Simulation summary

We ran RPBE on r²SCAN geometries on Sb impurity in ScAl in Pm-3m (rich limits set by the pure elements or spontaneous vacancies, ignoring other compounds) (remark: the same calculation in r2SCAN missed its lab check; may not be converged with the cell's size; this route is in doubt) and found that its activation energy for Sc-vacancy-mediated diffusion at equilibrium under Sc-rich conditions, referenced to the most stable site is 3.86 eV and its Q (V_Sc mechanism, equilibrium, Al-rich, from the most stable site) is 1.27 eV.